skutterudite Ru<sub>4</sub>CeP<sub>12</sub> by r2SCAN-L → spin moment at the Ce site 0.00 μB
Cu<sub>2</sub>CeSi<sub>2</sub> (I4/mmm) by optB88-vdW → spin moment at the Ce site 0.53 μB [observed: ordered moment 0.1 μB (ThCr2Si2 type, for Ce, incommensurate spin-density-wave order, neutron diffraction)]